Simulation summary

compound, symmetry, system, theory, remark, result
monoclinic (P21/c) Hf0.5Zr0.5O2 with Y on 6.25% of the cation sites and compensating vacancies on 1.56% of the O sites, -, "clamped to the polar phase's (111) plane at 0% biaxial strain, in its own lowest orientation, one quasi-random Hf15Zr15Y2O63 cell", r2SCAN+rVV10, not checked against measurements; the monoclinic phase is strongly distorted, "average clamped static dielectric constant 26.8; static out-of-plane κ at fixed strain, long axis ≈55° and twofold axis ≈55° from the film normal, normal within its acute angle 24.6; tr(ε∞)/3 4.67; lowest principal low-frequency permittivity at constant strain, electronic plus ionic 17.5; intermediate principal clamped static permittivity ε^S 24.5; largest principal static relative permittivity ε^S 38.4"
the aqueous cleavage of the Si-H bond of Si(OH)3-H by OH⁻, -, "3 further explicit waters, etchant at 1 mol/L, associative path", DLPNO-CCSD(T)/CBS//B3LYP-D4 plus ωB97M-V/SMD solvation, this method missed its lab check, "ΔG‡ at 25 °C (maximum rise in G from the reactants or any prior minimum) 56.6 kJ mol⁻¹; log10 k (Eyring, per bond, k in s⁻¹, 25 °C, 1 M etchant) 2.9"
free-standing slab model of the anatase (I41/amd) TiO2 (100) surface containing 8 cation layers, -, "2×1 cell of area 72 Å², 4 O on each side replaced one-for-one with NH", r2SCAN+rVV10, not checked against measurements, "surface formation energy (mean of both faces, relative to the crystal and free NH3 and H2O at 0 K) 1.79 J m⁻²; E(products) − E(reactants) per O replaced by NH when the bare slab reacts with NH3 and liberates H2O 0.925 eV"
the gas-phase reaction TaBr5 + NH3 → TaBr4(NH2) + HBr, -, -, ωB97M(2)//PBE0-D3(BJ), not checked against measurements; the barrier from the reactants' complex may be much higher, one-step barrier height in enthalpy at 298 K with respect to the free reactants 31.2 kJ mol⁻¹
beta-Ga2O3, C2/m, "Y on Ga's site, octahedral Ga site, neutral, 1e20 defects/cm³, axes b < c < a", r2SCAN + T-matrix and Boltzmann transport, this method missed its lab check, lattice thermal conductivity along the a axis at 300 K 11.8 W/mK; phonon thermal conductivity in the b direction at 300 K 19.1 W/mK; lattice thermal conductivity perpendicular to the ab plane at 300 K 14.8 W/mK
gas-phase reaction WEt5 → WHEt4 + C2H4, -, -, PBE0-D3(BJ), not checked against measurements, "enthalpy of reaction at 298 K 102.4 kJ mol⁻¹; reaction entropy ΔSr (298 K, 1 bar) 153 J/(mol K)"
bare W(110) versus amorphous SiO2 with 4.1 OH per nm², -, "initial uptake of (1-ethyl-1,4-cyclohexadiene)(ethylbenzene)ruthenium with no inhibitor, precursor at 10 Pa", transition-state theory on optB88-vdW//r2SCAN+rVV10 (no better than guessing on published processes), "r2SCAN+rVV10 missed its lab check on sticking probabilities; first steps on ideal surfaces, not a film's selectivity; one patch of a glass that a learned potential made; the limits are for a further step that takes 1 s or no time; the reference surface relaxed to a lower form; the slab has a lower form; this approach missed its lab check on selectivity; uptake on SiO2 is rough; uptake on W(110) may be too high", lower limit of log_10[R_uptake(W(110))/R_uptake(SiO2)] at 250 °C 0.0; lower limit of log_10[R_uptake(W(110))/R_uptake(SiO2)] at 350 °C 0.0; upper estimate of log10 of the uptake rate on W(110) relative to SiO2 at 250 °C 4.6; upper estimate of log10 of the uptake rate on W(110) relative to SiO2 at 350 °C 5.8
Ti-doped polar orthorhombic Hf0.5Zr0.5O2 (Pca2₁) with Ti on 6.25% of cation sites, -, "film orientation (001), +1% biaxial strain, Hf15Zr15Ti2O64 simulation cell, one quasi-random structure", r2SCAN, not checked against measurements, cell parameter a 5.318 Å; b-axis length 5.081 Å; lattice constant c 5.042 Å
CoSi, P213, "freestanding 1.1 nm (100) film, 20 at. layers, each face Co/Si-term. and cut 0.87 Å above next Co/Si layer, ordered H(ads) on top face, 5.2 at./nm², T = 300 K, I ∥ higher-conductance in-plane <100>", RPBE on rescaled r2SCAN geometries, not checked against measurements; functionals differ widely on its moments, G_ball/W 4.16 G₀/nm; Sharvin conductance per unit area 0.289 ×10¹⁵ S/m²; ballistic conductance per unit area relative to bulk 3.84; ratio of electrical conductivity to that of the bulk for a common constant relaxation time 3.26; percentage of ballistic conductance carried by majority-spin electrons 57 %; ballistic conductance normalized to the clean-film value in the same crystallographic direction 0.997
a 7-layer stack of H-MoTe2 in AbA BcB CaC AbA BcB CaC AbA stacking, -, "sites lettered from the bottom, anions in capitals", LDA, not checked against measurements, separation of the closest atomic planes of layers 1 and 2 (numbered bottom to top) 3.332 Å; separation of the closest atomic planes of layers 2 and 3 (numbered bottom to top) 3.338 Å; separation of the closest atomic planes of layers 3 and 4 (numbered bottom to top) 3.340 Å; separation of the closest atomic planes of layers 4 and 5 (numbered bottom to top) 3.340 Å; separation of the closest atomic planes of layers 5 and 6 (numbered bottom to top) 3.340 Å; separation of the closest atomic planes of layers 6 and 7 (numbered bottom to top) 3.334 Å
"Ir(111) surface carrying 7.9 adsorbed bromine atoms per nm², with no termination before adsorption", -, "removal of one surface atom as IrBr3(g), periodic surface cell, 0.76 nm² in area", RPBE//r2SCAN+rVV10, not checked against measurements; an upper bound, "ΔE_rem (minimum over sites found, any ligands supplied by the surface) 3.40 eV"
gaseous CH3C≡CH, -, name: propyne, binary-encounter-Bethe (BEB) theory on Hartree-Fock orbitals with an ωB97M-V threshold, -, maximum total electron-impact ionization cross section 7.05 Å²
amorphous In-Ga-Zn oxide (In:Ga:Zn = 2:1:2), -, "In atom (bonded to 6 O; 3.86 Å from the defect) at interstitial H (charge +1; as a hydroxyl; nearest metals Zn at 2.5 Å, Zn at 2.5 Å, Zn at 2.5 Å, In at 2.6 Å and In at 2.7 Å)", r2SCAN, "not checked against measurements; a learned potential made the glass; the structure isn't a minimum in HSE06; without the cell's charged background, about 0.2 eV higher per unit of positive charge; with the core hole its sign may differ", "ΔEB(In 1s, initial state) with respect to the pristine-film In average -0.13 eV; initial-state In 1s core-level shift (CLS) from the same atom's binding energy in the pristine structure -0.17 eV"
gaseous SiCl3(NEt2), -, name: trichloro(diethylamino)silane, ωB97M-V//ωB97X-D3(BJ), not checked against measurements, first vertical ionization energy 8.90 eV; adiabatic ionisation potential (AIP) 8.37 eV; adiabatic electron affinity 0.17 eV; vertical detachment energy of the anion 2.30 eV
C6H6* + O* → cyclo[CCHCHCHCHCH]* + OH* on the Rh(111) surface, -, -, harmonic transition-state theory on rev-vdW-DF2, this method missed its lab check on barriers, "log10 of the forward rate constant in site⁻¹ s⁻¹ at 200 °C and unit coverages -3.6; log10 of the forward rate constant in site⁻¹ s⁻¹ at 300 °C and unit coverages -0.6; log10 of the forward rate constant in site⁻¹ s⁻¹ at 400 °C and unit coverages 1.5; log10 of the reverse rate constant in s⁻¹ at 300 °C, per site at unit coverages 6.4"
clean cobalt (0001) surface, -, "ordered monolayer of the alkyne C10H18 (R-C≡CH → RCC* + ½ H2, R = octyl), 5.44 molecules/nm², 2 per cell", BEEF-vdW on rev-vdW-DF2 geometries, not checked against measurements; uncertain by about 0.2 μB, spin moment change Δms of the FM slab on coating -1.0 μB per molecule
dissociative ionization of gaseous TiCl4(NH3) by electron impact to give TiCl4 + NH3⁺ + 2 e⁻, -, -, ωB97M-V//ωB97X-D3(BJ), not checked against measurements, "Eth (thermochemical, 0 K) 10.78 eV"
amorphous In-Ga-Zn oxide (In:Ga:Zn = 3:1:1), -, "In atom (with a share of the trapped electrons; neighbours O at 2.14, 2.15, 2.31 and 2.33 Å; nearest metal In at 3.04 Å; 2.55 Å from the defect) at interstitial H (charge -1; as a hydroxyl; nearest metals In at 2.5 Å, In at 2.6 Å, In at 2.7 Å, Zn at 2.8 Å and In at 2.8 Å)", HSE06 on r2SCAN geometries, "such values missed their lab check, which had only other elements; a learned potential made the glass; metals trap two of the electrons, and in HSE06 such forms are almost never as stable as charge +1; includes a lasting rearrangement of the glass", ¹¹⁵In quadrupolar coupling constant C_Q -428 MHz; EFG tensor asymmetry 0.30
Ta, Im-3m, "Ta vacancy at the 1/2⟨111⟩ 71° mixed dislocation, slip vector 1/2⟨111⟩ on (110), line sense along ⟨111⟩, one defect per 8.5 Å of dislocation length", r2SCAN on PBEsol geometries, this method missed its lab check, "segregation energy to the dislocation, sign chosen so that positive means attraction 2.02 eV"
Si–N scission of a water-solvated silicon nitride cluster (Si(OH)3-NH2) by H3PO4 in combination with the H3O⁺ cation, -, "associative reaction path, 1 M etchant as a preformed complex, 3 added explicit waters", ωB97M-V/C-PCM//B3LYP-D4, this method missed its lab check, "ΔG of the reactant complex vs. separated reactants (25 °C) -15.2 kJ mol⁻¹; G_rel of the 1st TS (forming Si–O bond, 25 °C, zero at separated reactants) -13.4 kJ mol⁻¹; ΔG of the adduct intermediate with respect to the separate reactants at 25 °C -42.1 kJ mol⁻¹; ΔG‡ of the second TS (Si–N scission with H transfer, 25 °C) measured from the separated reactants -24.5 kJ mol⁻¹; free energy of the product complex with respect to the isolated reactants at 25 °C -105.7 kJ mol⁻¹"
a-Si4O5N2, -, "one NO molecule, at the minimum-energy site of one simulation cell, centre 2.79 Å from the closest atom of the guest-free glass, closest contact N···O = 2.72 Å", rev-vdW-DF2 on r2SCAN+rVV10 geometries, not checked against measurements; a learned potential made the glass; the search can miss sites where the gas takes an electron or reacts; a structure isn't fully relaxed, "solution energy E_sol (gas-phase reference, negative = bound) -0.15 eV"
the aqueous cleavage of the Si-N bond of Si(OH)3-NH2 (a cluster model of silicon nitride) by water, -, "3 further explicit waters, in pure water, associative path", PBE0-D3(BJ)/SMD//B3LYP-D4, this method missed its lab check, "ΔG of the reactant complex vs. separated reactants (25 °C) 2.7 kJ mol⁻¹; ΔG‡(TS1) relative to separated reactants (Si–O formation + 2 H transfers, 25 °C) 47.2 kJ mol⁻¹; ΔG of the adduct intermediate with respect to the separate reactants at 25 °C -7.2 kJ mol⁻¹; Gibbs energy at 25 °C of the second transition state, where the silicon–nitrogen bond breaks, referenced to infinitely separated reactants 7.7 kJ mol⁻¹; free energy of the product complex with respect to the isolated reactants at 25 °C -45.4 kJ mol⁻¹"
periodically repeated stack of (001)-oriented TiO2 and GeO2 layers on a common anatase lattice, -, "2 and 2 cation planes in turn, stress-free, space group P21/m, the ideal anatase cell's axes a ≤ b, single domain at 0 K and fixed strain", LDA, the same calculation in r2SCAN+rVV10 missed its lab check, average static dielectric constant 18.0; out-of-plane static relative permittivity 12.7; static dielectric constant along a 18.4; static permittivity in the b direction 23.0; static dielectric constant along c 12.7
isolated system of one neutral titanium atom and one neutral manganese atom, -, "zero of energy at infinitely separated atoms, lowest electronic state obtained", scalar-relativistic Hartree-Fock, not checked against measurements, E_int at R = 0.5 Å 1034.7 eV; E_int at R = 0.6 Å 535.6 eV; E_int at R = 0.7 Å 287.5 eV; E_int at R = 0.8 Å 162.3 eV; E_int at R = 0.9 Å 97.08 eV; E_int at R = 1 Å 60.90 eV